crystal	case	theory	remark	IR intensity per cell with the field normal to the surface [km/mol]
(101) surface of α-cristobalite SiO₂ with 4.9 Q³ silanols/nm²	band of the Si-O stretch of OH bonded to Si (mixed with the bend of OH bonded to Si; motion of the slab's own bonds; 5 modes per cell) at the reacting site before the step O-H* + Hf(OMe)4 → O-Hf(OMe)3* + MeOH, A_cell = 1.6 nm²	rev-vdW-DF2	not checked against measurements	260